At the r2SCAN level, chlorine diffusion along the (101̄2)[12̄10] symmetric tilt grain boundary in hexagonal close-packed ruthenium (remark: this method missed its lab check) shows a migration energy of the Cl–vacancy pair on Ru sites along [12̄10] of 2.16 eV, a migration energy of the Cl–vacancy pair on Ru sites along [101̄1̄] of 2.87 eV, a diffusion barrier of the Cl interstitial or interstitialcy along [12̄10] of 1.02 eV and a diffusion barrier of the Cl interstitial or interstitialcy along [101̄1̄] of 3.70 eV.